Calculated properties

## non-crystalline SiO2 with 4.1 surface OH groups per square nanometer, reaction O-H* + HfCl4 → O-HfCl3* + HCl at a full inhibitor layer of pivalic acid (bound by tBuCOOH + OH* → C5H9O2* + H2O; 2.8 per nm²), cell footprint 1.45 nm²
rev-vdW-DF2//r2SCAN+rVV10 results
remark: not checked against measurements; one patch of a glass that a learned potential made; the slab has a lower form
ΔE‡ relative to the separated reactants: -0.24 eV
activation energy from the adsorbed state: 0.56 eV
inhibitor-induced shift in transition-state energy (inhibited minus uninhibited surface, each at its best site): 0.23 eV
reaction energy to the adsorbed products, relative to the separated reactants: -0.38 eV
reaction energy from the separated reactants to the separated products: -0.53 eV